Computed values

Sr2GeSi (space group Amm2) by r2SCAN -> elastic constant (C44) 29.3 GPa, elastic constant (C55) 28.0 GPa, elastic constant (C66) 47.3 GPa
SnBi4S7 (space group P-3m1) by r2SCAN+rVV10 -> elastic constant (C11) 95.2 GPa, elastic constant (C12) 28.1 GPa, elastic constant (C13) 21.2 GPa, elastic constant (C33) 39.5 GPa, elastic constant (C44) 19.6 GPa, elastic constant (C14) 9.9 GPa
RhCaO3 (space group P2_1/m) by r2SCAN -> elastic constant (C11) 239 GPa, elastic constant (C12) 80.2 GPa, elastic constant (C13) 102 GPa, elastic constant (C22) 378 GPa, elastic constant (C23) 106 GPa, elastic constant (C33) 255 GPa
Mg2Cu3Zn (space group R-3m) by r2SCAN -> elastic constant (C11) 161 GPa, elastic constant (C12) 65.8 GPa, elastic constant (C13) 64.3 GPa, elastic constant (C33) 171 GPa, elastic constant (C44) 40.0 GPa, elastic constant (C14) 9.7 GPa
In5FeTi (space group P4/mmm) by r2SCAN -> elastic constant (C11) 115 GPa, elastic constant (C12) 30.2 GPa, elastic constant (C13) 57.7 GPa, elastic constant (C33) 117 GPa, elastic constant (C44) 31.1 GPa, elastic constant (C66) 30.4 GPa
Ba3SiS5 (space group Pnma) by r2SCAN+rVV10 -> elastic constant (C11) 74.3 GPa, elastic constant (C12) 27.8 GPa, elastic constant (C13) 24.1 GPa, elastic constant (C22) 102 GPa, elastic constant (C23) 33.4 GPa, elastic constant (C33) 72.9 GPa
SnZr3Sc (space group P-1) by r2SCAN -> elastic constant (C24) 3.1 GPa, elastic constant (C25) 7.0 GPa, elastic constant (C26) 4.9 GPa, elastic constant (C34) -7.3 GPa, elastic constant (C35) 1.3 GPa, elastic constant (C36) -5.0 GPa
Ca2Rh5AlSi2 (space group P4/mbm) by r2SCAN -> elastic constant (C11) 226 GPa, elastic constant (C12) 113 GPa, elastic constant (C13) 112 GPa, elastic constant (C33) 201 GPa, elastic constant (C44) 70.6 GPa, elastic constant (C66) 79.1 GPa
Bi2PrLi3 (space group P-3m1) by r2SCAN -> elastic constant (C11) 87.4 GPa, elastic constant (C12) 15.4 GPa, elastic constant (C13) 18.2 GPa, elastic constant (C33) 80.9 GPa, elastic constant (C44) 31.2 GPa, elastic constant (C14) -15.5 GPa
Gd2SCl4 (space group C2/c) by r2SCAN -> elastic constant (C44) 40.4 GPa, elastic constant (C55) 28.6 GPa, elastic constant (C66) 14.6 GPa, elastic constant (C15) 0.5 GPa, elastic constant (C25) 0.3 GPa, elastic constant (C35) -6.0 GPa
ScLa4 (space group I4/mmm) by r2SCAN -> elastic constant (C11) 53.6 GPa, elastic constant (C12) -1.0 GPa, elastic constant (C13) 22.3 GPa, elastic constant (C33) 44.8 GPa, elastic constant (C44) 30.0 GPa, elastic constant (C66) 11.0 GPa
PdLa2Si (space group Amm2) by r2SCAN -> elastic constant (C11) 94.3 GPa, elastic constant (C12) 49.3 GPa, elastic constant (C13) 41.7 GPa, elastic constant (C22) 105 GPa, elastic constant (C23) 55.6 GPa, elastic constant (C33) 57.6 GPa